DFT results

Compound & Symmetry & System & Functional & Remark & Result \\
\hline
AlN & - & $\mathrm{Mg_{i}}$ migration, wurtzite, q=+2 & DFT-HSE06 & this method missed its lab check & migration barrier (within the (0 0 1) plane) 1.84 eV \\
3R delafossite CuYO$_2$ & - & neutral oxygen vacancy (VO), O-rich conditions & DFT-r2SCAN & - & defect formation energy 5.58 eV \\
LiCuO & I4/mmm & F on O's site & r2SCAN with HSE06 band edges & - & unpaired electrons (charge +1) 0.00; unpaired electrons (charge 0) 1; unpaired electrons (charge -1) 0.00 \\
Ta$_4$Na$_2$O$_{11}$ & R$\bar{3}$c & substitutional magnesium on the sodium site (MgNa) & DFT-HSE06 & further charges may be stable & transition level above valence band (+1/0) 5.01 eV; transition level below conduction band (+1/0) 0.00 eV \\
VSnO$_2$ & R$\bar{3}$m & (10$\bar{1}$1) surface, O termination above V & DFT-r2SCAN & - & work function 4.73 eV \\
GaCuTeS & Cc & substitutional fluorine on the tellurium site (FTe) & r2SCAN with HSE06 band edges & - & transition level above valence band (+1/-1) 0.96 eV; transition level below conduction band (+1/-1) 0.66 eV \\
Cd0.625V0.375S & P63mc & random alloy & DFT-HSE06 & - & theoretical band gap 0.97 eV \\
CoLaCa & C2/m & - & r2SCAN+rVV10 & - & shortest contact between layers 3.99 Å \\
monoclinic ZrO$_2$ & P2$_1$/c & yttrium–chlorine complex (YZr–ClO) & DFT-HSE06 & the host may rearrange around Cl_O(+3); the host may rearrange around Y_Zr(+1) & binding energy (positive if they attract) (Cl_O(+3) + Y_Zr(+1) → Cl_O–Y_Zr(+4)) 0.75 eV \\
HfCuYS$_4$ & Imma & (110) surface, a half layer of Cu termination above YHfS$_4$, from the bulk band edges & DFT-HSE06 & - & electron affinity 4.61 eV \\
VTa$_2$O$_6$ & P4$_2$/mnm & (001) surface, a half layer of VO$_2$ termination above TaO$_2$, from the bulk band edges & r2SCAN+U & - & electron affinity 3.39 eV \\
(1 0 1)-oriented tetragonal GdPd2Ge2 surface & #139 & terminated by a half layer of Gd, with Pd beneath & DFT-r2SCAN & - & moment within spheres of topmost atoms (Gd) 7.11 μB \\
Ba4Nb0.5Ta1.5O9 & P63/m & random alloy & DFT-HSE06 & - & theoretical band gap with spin-orbit coupling 5.41 eV; theoretical gap bowing 0.49 eV \\
sinoite (Si$_2$ON$_2$) & - & substitutional rhodium on the silicon site (RhSi) & r2SCAN with HSE06 band edges & - & transition level above valence band (+1/0) 1.61 eV; transition level below conduction band (+1/0) 4.99 eV; transition level above valence band (0/-1) 2.96 eV; transition level below conduction band (0/-1) 3.64 eV; transition level above valence band (-1/-2) 4.46 eV; transition level below conduction band (-1/-2) 2.14 eV \\
wurtzite ZnS & - & substitutional aluminum on the zinc site (AlZn), defect formation energy minimized over growth conditions & r2SCAN with HSE06 band edges & - & formation energy with Fermi level in mid gap -0.25 eV \\
ZrPdBi$_2$O$_6$ & C2 & zirconium on the palladium site (ZrPd), defect formation energy minimized over growth conditions & r2SCAN with HSE06 band edges & further charges may be stable & formation energy with Fermi level in mid gap 1.78 eV \\
SrSc0.5Tb1.5S4 & Pnma & random alloy & DFT-r2SCAN & - & volume 24.0 Å³ per atom \\
Ca7NbSi4O17F & Pc & Al on Si's site, site 2a at 0.03 0.43 0.45 & r2SCAN with HSE06 band edges & - & unpaired electrons (charge 0) 1; unpaired electrons (charge -1) 0.00 \\
Zr5Pt0.75Ir2.25 & P63/mcm & random alloy & DFT-r2SCAN & - & mean nearest neighbour distances (Zr–Pt) 2.90 Å; mean nearest neighbour distances (Zr–Ir) 2.87 Å; mean nearest neighbour distances (Pt–Pt) 3.18 Å; mean nearest neighbour distances (Pt–Ir) 3.22 Å; mean nearest neighbour distances (Ir–Ir) 3.22 Å \\
CuLa$_2$Ge$_6$ & Amm2 & (001) surface, 2 Ge termination above 2 Ge and Cu and, on the other side, La termination above Ge, Ge, La and Cu & DFT-r2SCAN & - & mean surface energy 1.09 J/m²; mean tensile surface stress averaged over directions 0.7 N/m \\
α-Ge$_3$N$_4$ & - & nitrogen on the germanium site (NGe), 6c site (0.08, 0.51, 0) & DFT-HSE06 & further charges may be stable & transition level above valence band (+1/0) 0.82 eV; transition level below conduction band (+1/0) 2.98 eV; transition level above valence band (0/-1) 2.45 eV; transition level below conduction band (0/-1) 1.34 eV \\
keutschite (Cu$_2$AgAsS$_4$) & - & (110) surface, AgAsS$_2$ termination above S & DFT-r2SCAN & - & work function 5.66 eV \\
Al$_{16}$Rh$_7$Zr$_6$ & Fm$\bar{3}$m & neutral rhodium vacancy (VRh), Wyckoff 4a, (x, y, z) = (0, 0, 0), Rh-rich chemical potentials & DFT-r2SCAN & - & unrelaxed formation energy 3.23 eV; change of net moment -0.3 μB \\
Hf$_3$SiO$_8$ & P$\bar{4}$3m & (100) surface, 2 O termination above HfSi, from the bulk band edges & DFT-r2SCAN & - & electron affinity 3.22 eV \\
alpha-IrV & Cmmm & (110) surface, V termination above Ir & DFT-r2SCAN & - & work function 4.57 eV \\
NbO$_2$ & I4$_1$/a & (110) surface, O termination above O and Nb, from the bulk band edges & DFT-HSE06 & - & ionization potential 4.97 eV \\
CdS & P6$_3$mc & sulfur on the cadmium site (SCd), 2b position, fractional coordinates 1/3, 2/3, 0.17 & r2SCAN+rVV10 with HSE06 band edges & - & emission width at 300 K (electron capture at charge +1) 0.41 eV \\
AgScP2S6 & P-31c & P vacancy & r2SCAN+rVV10 with HSE06 band edges & - & zero phonon line (hole capture at charge 0) 1.49 eV; relaxation energy (hole capture at charge 0) 0.95 eV; mean phonon energy (hole capture at charge 0) 18 meV; lower bound on the Huang Rhys factor (hole capture at charge 0) 53.6; classical barrier to nonradiative capture (hole capture at charge 0) 0.07 eV \\
WMg$_3$N$_4$ & Pmn2$_1$ & (110) surface, Mg termination above N and Mg & DFT-r2SCAN & - & filled surface states above valence top 0.15 eV; empty surface states below conduction bottom 0.71 eV; tensile surface stress averaged over directions -0.5 N/m \\
pyrochlore Hf$_2$La$_2$O$_7$ & - & neutral oxygen vacancy (VO), Wyckoff position 48f (0.42, 0.12, 0.12), in the O-rich limit & DFT-r2SCAN & - & unrelaxed formation energy 7.03 eV; change of net moment 0.0 μB \\
moskvinite-(Y) (YNa$_2$KSi$_6$O$_{15}$) & - & substitutional zirconium on the yttrium site (ZrY), defect formation energy minimized over growth conditions & r2SCAN with HSE06 band edges & further charges may be stable & formation energy with Fermi level in mid gap -1.08 eV \\
CrBa$_5$N$_5$ & C2/m & (11$\bar{1}$) surface, N termination above 2 Ba, from the bulk band edges & r2SCAN+rVV10 & - & ionization potential 2.64 eV \\